[r2SCAN+rVV10] amorphous aluminum silicon oxide (Al0.75Si0.25O1.625) (remark: a learned potential made the glass): mass density ρm = 3.01 g/cm3